[MACE-MPA-0 (machine-learned potential)] Zr2FeIn (space group P4/mmm), (110) face, 8.9 Å thick: surface energy σ = 1.38 J/m^2